Computed values

Formula  Space group  Case  Functional  Remark  Result
P at the coincidence interface of Mo(110) with Ru(0001)  -  one solute atom per 1.05 nm², matched at 15:16 surface cells, rotated by 24.7°, Ru strained by 3% and 0.9%  DFT-PBEsol  not checked against measurements; an idealized interface, with no sites tried inside the Ru  segregation energy from a substitutional site in bulk Mo (negative if bound) (most stable site) -1.03 eV
N2 O1 Si2  Cmc2_1, No. 36  C(N)–P(Si), charge 0  DFT (r2SCAN)  such values missed their lab check  initial-state O 1s binding-energy shift from the perfect crystal (one atom 2.1 Å from the defect's centre) 0.74 eV; initial-state N 1s binding-energy shift from the perfect crystal (mean over 2 atoms 2.1 Å from the defect's centre) 0.71 eV; initial-state Si 2p binding-energy shift from the perfect crystal (mean over 2 atoms 2.3 Å from the defect's centre) -0.58 eV; initial-state N 1s binding-energy shift from the perfect crystal (one atom 3.0 Å from the defect's centre) -0.15 eV; initial-state Si 2p binding-energy shift from the perfect crystal (one atom 3.0 Å from the defect's centre) 0.18 eV; initial-state O 1s binding-energy shift from the perfect crystal (one atom 3.1 Å from the defect's centre) -0.21 eV
bare C54-TiSi2(001)  -  reaction MoCl5 → MoCl4* + Cl* at a full inhibitor layer of acetylacetone (enol) (bound by Hacac → C5H7O2* + H*; 2.6 per nm²), 1.57 nm² cell  r2SCAN+rVV10  an unconfirmed saddle; the inhibitors move aside, over an unknown barrier; the slab has a lower form  Bader charge of the reacting Ti atom at the transition state 1.42 e; Bader charge of the reacting Si atom at the transition state -0.06 e; Bader charge of the reacting Mo atom at the transition state 1.11 e; Bader charge of the reacting Cl atom at the transition state -0.63 e
corundum (Al2O3)  -  Cu(i), charge +2, spin 1/2, about Ci symmetry, nucleus: O with 4 Al at 1.91 to 2.07 Å and 1 Cu at 1.93 Å, 1.93 Å from the atom with the most spin, mean of 4 alike  hybrid DFT (HSE06)  -  isotropic ¹⁷O hyperfine coupling a -32.1 MHz; axial ¹⁷O hyperfine coupling b (A∥ = a + 2b) -14.2 MHz; quadrupole coupling eQVzz/h of ¹⁷O 2.36 MHz; field-gradient asymmetry η 0.63; net spin on the atom (in its Voronoi cell) 0.073 electrons; net s spin on the atom (in its PAW sphere) 0.004 electrons